{"formula": "Li3PSe4", "sg": "I-42m", "case": "(100) surface, 8.9 Å film", "xc": "RPBE+D3", "remark": "doubtful: it includes the strain energy of another functional's geometry", "E_surf [J m-2]": 0.5}
{"formula": "Zr₅C₂N₃", "sg": "C2/m", "case": "(100)-oriented surface, thickness t = 14.6 Å", "xc": "r2SCAN", "remark": "doubtful: it includes the strain energy of another functional's geometry", "E_surf [J m-2]": 2.0}
{"formula": "NbS", "sg": "P6̄m2", "case": "(112̄0)-oriented surface, thickness t = 9.8 Å", "xc": "r2SCAN", "E_surf [J m-2]": 1.3}
{"formula": "In₃NPAs", "sg": "P3m1", "case": "(112̄0)-oriented surface, thickness t = 8.0 Å", "xc": "r²SCAN+rVV10", "remark": "doubtful: it includes the strain energy of another functional's geometry", "E_surf [J m-2]": 0.6}
{"formula": "2H-AlP", "case": "(101̄0)-oriented surface, thickness t = 13.5 Å", "xc": "PET-MAD-S 1.6 (machine-learned potential)", "E_surf [J m-2]": 0.9}
{"formula": "β-Si₃N₄", "case": "(0001)-oriented surface, thickness t = 5.8 Å", "xc": "revPBE+D3", "E_surf [J m-2]": 3.0, "lab value": "Si3N4 (phase not stated): mean surface energy = 1.8 J/m² (clean powder)"}
{"formula": "Mg₂SnS₃", "sg": "Immm", "case": "(010)-oriented surface, thickness t = 8.2 Å", "xc": "optB86b-vdW", "remark": "doubtful: it includes the strain energy of another functional's geometry", "E_surf [J m-2]": 0.4}
{"formula": "TaVO₅", "sg": "P2₁/m", "case": "(010)-oriented surface, thickness t = 9.3 Å", "xc": "r²SCAN+rVV10", "remark": "doubtful: it includes the strain energy of another functional's geometry", "E_surf [J m-2]": 1.0}